Q: What does r2SCAN meta-GGA give for double perovskite Sr2MgOsO6?
A: The heat of formation is -2.5 eV/atom.

Q: What does r²SCAN+U give for SrCrF4 (I4/mcm, No. 140)?
A: The heat of formation is -3.5 eV/atom.

Q: What does r²SCAN+rVV10 give for a chemically disordered alloy of AlP0.255Sb0.745 (F-43m, No. 216)?
A: The heat of formation is -0.3 eV/atom.

Task: estimate the r2SCAN meta-GGA result for a chemically disordered alloy of Ir0.267Co0.733Al (Pm-3m, No. 221).
Answer: heat of formation -0.7 eV/atom

Q: What does r2SCAN meta-GGA give for a chemically disordered alloy of Sc1.25Y0.75O3 (Ia-3, No. 206)?
A: The heat of formation is -3.8 eV/atom.

Q: What does r2SCAN meta-GGA give for Sc4InN3 (P6_3/mmc, No. 194)?
A: The heat of formation is -1.8 eV/atom.

Q: What does r2SCAN meta-GGA give for a random alloy of ZnSe0.636S0.364 (F-43m)?
A: The heat of formation is -0.9 eV/atom.

Q: What does r2SCAN meta-GGA give for CrRh2Se4 (C2/m, No. 12)?
A: The heat of formation is -0.6 eV/atom.

Task: estimate the r2SCAN meta-GGA result for a chemically disordered alloy of Cu2Cd0.625Zn0.375GeS4 (Pmn2_1, No. 31).
Answer: heat of formation -0.5 eV/atom

Q: What does r2SCAN meta-GGA give for a chemically disordered alloy of Ru0.367Ga0.633As (F-43m, No. 216)?
A: The heat of formation is -0.1 eV/atom.

Q: What does r²SCAN+rVV10 give for Ba2PdP3 (P21/c)?
A: The heat of formation is -1.1 eV/atom.

Q: What does r2SCAN meta-GGA give for HfZrN2 (P63/mmc)?
A: The heat of formation is -2.0 eV/atom.